Simulation summary

With DD-RSH-CAM, we obtain for Pb incorporated on the Mo sublattice in 2H-MoS2 a zero phonon line (hole capture at charge -2) of 0.96 eV, a relaxation energy (hole capture at charge -2) of 0.04 eV, an emission peak if radiative (hole capture at charge -2) of 0.92 eV and an emission width at 300 K (hole capture at charge -2) of 0.11 eV. Calculations on Sr incorporated on the W sublattice in 2H-WSe2 with r²SCAN+rVV10 with HSE06 band edges (remark: not converged with the cell's size) yield a zero phonon line (hole capture at charge -2) of 1.04 eV, a relaxation energy (hole capture at charge -2) of 0.02 eV and an emission width at 300 K (hole capture at charge -2) of 0.08 eV. Calculations on Si incorporated on the Sn sublattice in rutile SnO2 [P4_2/mnm, no. 136] with DD-RSH-CAM yield a zero phonon line (electron capture at charge +1) of 2.34 eV, a relaxation energy (electron capture at charge +1) of 1.42 eV, a mean phonon energy (electron capture at charge +1) of 57 meV, a lower bound on the Huang Rhys factor (electron capture at charge +1) of 24.8, a classical barrier to nonradiative capture (electron capture at charge +1) of 0.15 eV and an emission peak if radiative (electron capture at charge +1) of 0.92 eV. With hybrid DFT (HSE06), we obtain for the Mg interstitial in t-ZrO2 (remark: a lower state may be missing; this method missed its lab check on levels) a zero phonon line (hole capture at charge +1) of 5.26 eV, a relaxation energy (hole capture at charge +1) of 1.01 eV, a mean phonon energy (hole capture at charge +1) of 69 meV, a lower bound on the Huang Rhys factor (hole capture at charge +1) of 14.7, a classical barrier to nonradiative capture (hole capture at charge +1) of 4.45 eV and an emission peak if radiative (hole capture at charge +1) of 4.25 eV. With r²SCAN with HSE06 band edges, we obtain for As incorporated on the Ga sublattice in corundum-type Ga2O3 a zero phonon line (hole capture at charge 0) of 3.14 eV, a relaxation energy (hole capture at charge 0) of 1.12 eV, a mean phonon energy (hole capture at charge 0) of 65 meV, a lower bound on the Huang Rhys factor (hole capture at charge 0) of 17.2, a classical barrier to nonradiative capture (hole capture at charge 0) of 0.90 eV and an emission width at 300 K (hole capture at charge 0) of 0.69 eV. With DD-RSH-CAM, we obtain for Sr on Ga's site in zinc-blende GaAs [F-43m] (remark: a lower state may be missing; this method missed its lab check on levels) a zero phonon line (electron capture at charge 0) of 0.98 eV, a relaxation energy (electron capture at charge 0) of 0.42 eV, a mean phonon energy (electron capture at charge 0) of 17 meV, a lower bound on the Huang Rhys factor (electron capture at charge 0) of 25.6, a classical barrier to nonradiative capture (electron capture at charge 0) of 0.19 eV and an emission peak if radiative (electron capture at charge 0) of 0.56 eV. With r²SCAN with HSE06 band edges, we obtain for In on Y's site in rhombohedral YOF [R-3m] a zero phonon line (hole capture at charge -2) of 4.94 eV, a relaxation energy (hole capture at charge -2) of 1.42 eV, a mean phonon energy (hole capture at charge -2) of 48 meV, a lower bound on the Huang Rhys factor (hole capture at charge -2) of 29.8, a classical barrier to nonradiative capture (hole capture at charge -2) of 2.17 eV and an emission width at 300 K (hole capture at charge -2) of 0.72 eV. With DD-RSH-CAM, we obtain for Ag on C's site in 3C-SiC [F-43m] a zero phonon line (hole capture at charge +2) of 1.29 eV, a relaxation energy (hole capture at charge +2) of 0.36 eV, a mean phonon energy (hole capture at charge +2) of 65 meV, a classical barrier to nonradiative capture (hole capture at charge +2) of 0.61 eV, an emission peak if radiative (hole capture at charge +2) of 0.93 eV and an emission width at 300 K (hole capture at charge +2) of 0.39 eV. With r²SCAN with HSE06 band edges, we obtain for Ru incorporated on the B sublattice in zinc-blende BP [F-43m, no. 216] a zero phonon line (hole capture at charge 0) of 1.27 eV, a relaxation energy (hole capture at charge 0) of 0.28 eV, a mean phonon energy (hole capture at charge 0) of 42 meV, a lower bound on the Huang Rhys factor (hole capture at charge 0) of 6.7, a classical barrier to nonradiative capture (hole capture at charge 0) of 0.85 eV and an emission width at 300 K (hole capture at charge 0) of 0.31 eV. Calculations on interstitial Pt in MgO [Fm-3m] with r²SCAN with HSE06 band edges (remark: a lower state may be missing) yield a zero phonon line (electron capture at charge +1) of 3.75 eV, a relaxation energy (electron capture at charge +1) of 1.40 eV, a mean phonon energy (electron capture at charge +1) of 64 meV, a lower bound on the Huang Rhys factor (electron capture at charge +1) of 21.8, a classical barrier to nonradiative capture (electron capture at charge +1) of 0.99 eV and an emission width at 300 K (electron capture at charge +1) of 0.77 eV. With hybrid DFT (HSE06), we obtain for As incorporated on the O sublattice in low quartz (SiO2) (remark: not checked against measurements) a zero phonon line (hole capture at charge -1) of 5.15 eV, a relaxation energy (hole capture at charge -1) of 1.00 eV, a mean phonon energy (hole capture at charge -1) of 88 meV, a lower bound on the Huang Rhys factor (hole capture at charge -1) of 11.4, a classical barrier to nonradiative capture (hole capture at charge -1) of 4.33 eV and an emission peak if radiative (hole capture at charge -1) of 4.15 eV. Calculations on I on As's site in zinc-blende AlAs [F-43m] with hybrid DFT (HSE06) (remark: a charge may not be stable) yield a zero phonon line (hole capture at charge +1) of 1.70 eV, a relaxation energy (hole capture at charge +1) of 0.56 eV, a mean phonon energy (hole capture at charge +1) of 25 meV, a lower bound on the Huang Rhys factor (hole capture at charge +1) of 22.8, a classical barrier to nonradiative capture (hole capture at charge +1) of 0.58 eV and an emission peak if radiative (hole capture at charge +1) of 1.14 eV.